{"formula": "BaZnGa3", "sg": "I-4m2", "xc": "DFT-r2SCAN", "ρ [g/cm3]": 6.207, "mean NN distance [Å]": 2.808, "unit-cell edge length a [Å]": 4.503, "c-axis lattice parameter [Å]": 10.87, "d_avg (Ga site to first-shell neighbours) [Å]": 2.648}
{"formula": "InGa2BP4", "sg": "R3m", "xc": "DFT-r2SCAN", "ρ [g/cm3]": 4.159, "mean NN distance [Å]": 2.244, "unit-cell edge length a [Å]": 3.782, "c-axis lattice parameter [Å]": 37.60, "d_avg (P site to first-shell neighbours) [Å]": 2.306}
{"formula": "Sn3Si11", "sg": "R3m", "xc": "DFT-r2SCAN", "ρ [g/cm3]": 3.426, "mean NN distance [Å]": 2.403, "unit-cell edge length a [Å]": 4.017, "c-axis lattice parameter [Å]": 69.21, "average distance from the Sn site to its 4 nearest neighbors [Å]": 2.541}
{"formula": "Fe5SiAs", "sg": "P4/mmm", "xc": "DFT-PBEsol", "ρ [g/cm3]": 7.631, "mean NN distance [Å]": 2.381, "unit-cell edge length a [Å]": 3.699, "c-axis lattice parameter [Å]": 6.079, "d_avg (Fe site to first-shell neighbours) [Å]": 2.488}
{"formula": "Ta2Pd", "sg": "I4/mcm", "xc": "DFT-r2SCAN", "ρ [g/cm3]": 14.99, "mean NN distance [Å]": 2.669, "unit-cell edge length a [Å]": 6.390, "c-axis lattice parameter [Å]": 5.081, "smallest separation between any palladium atom and another atom [Å]": 2.540}
{"formula": "In5GaAs6", "sg": "C222", "xc": "DFT-r2SCAN", "ρ [g/cm3]": 5.510, "mean NN distance [Å]": 2.573, "unit-cell edge length a [Å]": 6.035, "b-axis lattice constant [Å]": 18.09, "c-axis lattice parameter [Å]": 6.036, "average distance from the As site to its 4 nearest neighbors [Å]": 2.614}
{"formula": "MgZn3S2SeTe", "sg": "Pm", "xc": "DFT-r2SCAN", "ρ [g/cm3]": 4.368, "mean NN distance [Å]": 2.422, "unit-cell edge length a [Å]": 6.636, "b-axis lattice constant [Å]": 4.012, "c-axis lattice parameter [Å]": 7.013, "conventional unit-cell parameter β [°]": 90.60}
{"formula": "Sc3Li2Zn", "sg": "P4/mmm", "xc": "DFT-PBEsol", "ρ [g/cm3]": 3.020, "mean NN distance [Å]": 2.923, "unit-cell edge length a [Å]": 3.372, "c-axis lattice parameter [Å]": 10.36, "average distance from the Li site to its 8 nearest neighbors [Å]": 2.986}
{"formula": "Ga2BP3", "sg": "I-4m2", "xc": "DFT-PBEsol", "ρ [g/cm3]": 3.967, "mean NN distance [Å]": 2.190, "unit-cell edge length a [Å]": 3.592, "c-axis lattice parameter [Å]": 15.78, "average distance from the Ga site to its 4 nearest neighbors [Å]": 2.304}
{"formula": "MoAgCu2", "sg": "Pmm2", "xc": "DFT-r2SCAN", "ρ [g/cm3]": 9.726, "mean NN distance [Å]": 2.578, "unit-cell edge length a [Å]": 2.578, "b-axis lattice constant [Å]": 4.510, "c-axis lattice parameter [Å]": 4.860, "average distance from the Mo site to its 12 nearest neighbors [Å]": 2.728}
{"formula": "Sc3GaO", "sg": "Pm-3m", "xc": "DFT-r2SCAN", "ρ [g/cm3]": 4.459, "mean NN distance [Å]": 2.354, "unit-cell edge length a [Å]": 4.347, "average distance from the Ga site to its 12 nearest neighbors [Å]": 3.074}
{"formula": "NaAg2PoF", "sg": "P4/mmm", "xc": "DFT-r2SCAN", "ρ [g/cm3]": 7.523, "mean NN distance [Å]": 2.494, "average nearest-neighbor distance around Na (CN = 2) [Å]": 2.168, "average nearest-neighbor distance around Ag (CN = 2) [Å]": 2.437}
{"formula": "ZrMn2B4", "sg": "Imm2", "xc": "DFT-r2SCAN", "ρ [g/cm3]": 5.944, "mean NN distance [Å]": 1.970, "unit-cell edge length a [Å]": 3.033, "b-axis lattice constant [Å]": 3.173, "c-axis lattice parameter [Å]": 14.19, "average nearest-neighbor distance around Zr (CN = 6) [Å]": 2.453}
{"formula": "Rb4IBr3F4", "sg": "Amm2", "xc": "DFT-HSE06", "ρ [g/cm3]": 3.792, "mean NN distance [Å]": 2.579, "unit-cell edge length a [Å]": 5.808, "b-axis lattice constant [Å]": 5.823, "c-axis lattice parameter [Å]": 20.32, "average nearest-neighbor distance around Br (CN = 2) [Å]": 2.516}
{"formula": "HfV2CN2", "sg": "I4mm", "xc": "DFT-r2SCAN", "ρ [g/cm3]": 8.868, "mean NN distance [Å]": 2.031, "unit-cell edge length a [Å]": 3.022, "c-axis lattice parameter [Å]": 13.14, "average distance from the V site to its 6 nearest neighbors [Å]": 2.151}
{"formula": "LiSiNO", "sg": "Pmmn", "xc": "DFT-r2SCAN", "ρ [g/cm3]": 3.595, "mean NN distance [Å]": 1.859, "unit-cell edge length a [Å]": 2.705, "b-axis lattice constant [Å]": 3.826, "c-axis lattice parameter [Å]": 5.805, "average distance from the Si site to its 6 nearest neighbors [Å]": 1.866}